Computed values

We ran r²SCAN + Landauer transport on S at the symmetric Σ9 (221)[1-10] tilt GB in Mo (bcc) (substituting for Mo, 3.36 solute atoms per nm²) (remark: this method missed its lab check on pure metals' clean boundaries; may not be converged) and found that its change in specific resistance relative to the clean grain boundary is 0.206 fΩ m², its specific resistance is 1.10 fΩ m², its R̄ is 56.8 % and its area-normalised Landauer conductance, G/A is 0.5168 ×10¹⁵ S/m².
We ran PBEsol + Landauer transport on θ-CuAl2 (101)[010] STGB containing Al substituted for Cu (4.34 solute atoms per nm²) (remark: the same calculation in r2SCAN missed its lab check on pure metals' clean boundaries; a lower structure of the clean boundary exists; the solute hardly binds there; the solute's site lies off the boundary plane; the solute changed the boundary's structure; may not be converged) and found that its change in specific resistance relative to the clean grain boundary is 0.131 fΩ m², its specific resistance is 0.768 fΩ m², its R̄ is 43.7 % and its area-normalised Landauer conductance, G/A is 0.5692 ×10¹⁵ S/m².
We ran PBEsol + Landauer transport on W substituting for Ru at the Σ3 (112)[1-10] symmetric tilt grain boundary in CsCl-type RuAl (2.29 solute atoms per nm²) (remark: the same calculation in r2SCAN missed its lab check on pure metals' clean boundaries; may not be converged) and found that its change in specific resistance relative to the clean grain boundary is 0.351 fΩ m², its specific resistance is 0.974 fΩ m², its R̄ is 57.1 % and its area-normalised Landauer conductance, G/A is 0.5865 ×10¹⁵ S/m².
We ran LAK + Landauer transport on Al at the Σ7 (321)[-111] symmetric tilt grain boundary in fcc Rh (substituting for Rh, 1.23 solute atoms per nm²) (remark: the same calculation in r2SCAN missed its lab check on pure metals' clean boundaries; may not be converged) and found that its change in specific resistance relative to the clean grain boundary is -0.008 fΩ m², its specific resistance is 0.486 fΩ m², its R̄ is 53.1 % and its area-normalised Landauer conductance, G/A is 1.092 ×10¹⁵ S/m².